DFT results

1. W2Mn2SiB4 [Immm, no. 71]: DFT-r2SCAN largest atomic magnetic moment 2.28 Bohr magnetons, saturation magnetisation μ_0M_s 0.58 T, absolute DOS spin polarization at EF 5 %, energy change from FM to the most stable non-FM ordering 6 meV per magnetic atom